With HSE06, we obtain for Mg$_4$ZrAg (P4/mmm, no. 123) an enthalpy of formation of -0.1 eV atom⁻¹.